First-principles data

1. Gd$_4$FeGa$_6$Ge$_6$ in Im$\bar{3}$m: PBE+U formation energy -0.5 eV per atom
2. OsFe3B8 in Amm2: DFT-LDA formation energy -0.3 eV per atom
3. Ba$_2$GdB$_{16}$C$_2$ in P4/mmm: PBE+U formation energy -0.3 eV per atom
4. Nb$_3$Se$_4$, two-dimensional (2D) nanosheet: GGA-PBE formation energy -0.5 eV per atom
5. InGa3O6 in Cm: GGA-PBE formation energy -1.7 eV per atom
6. Ba$_2$TiSnO$_6$ in Pmm2: SevenNet-l3i5 (machine-learned potential) formation energy -2.6 eV per atom
7. Ag2CdPb in Fm-3m: DFT-LDA formation energy 0.1 eV per atom
8. chalcopyrite zinc tin antimonide: r2SCAN meta-GGA formation energy -0.1 eV per atom
9. Sc$_2$InC MAX phase: optB88-vdW (remark: doubtful: it includes the strain energy of another functional's geometry) formation energy -0.7 eV per atom
10. AgLiCl$_2$ in R$\bar{3}$m: GGA-PBE formation energy -1.1 eV per atom
11. PtCu in Pm$\bar{3}$m: PET-MAD-S 1.6 (machine-learned potential) formation energy -0.1 eV per atom
12. Rb2SiBrI5 in I4mm: MACE-MPA-0 (machine-learned potential) formation energy -1.0 eV per atom
13. LiSbOSe in R3m: WC formation energy -0.9 eV per atom
14. InGa$_2$As$_2$P in P3m1: PET-OMat-S (machine-learned potential) formation energy -0.3 eV per atom
15. HfNbTi$_2$Si$_4$ in Pmmm: PET-MAD-S 1.6 (machine-learned potential) formation energy -0.4 eV per atom
16. IrNi$_3$Si$_4$ in Pm: TPSS (remark: doubtful: it includes the strain energy of another functional's geometry) formation energy -0.6 eV per atom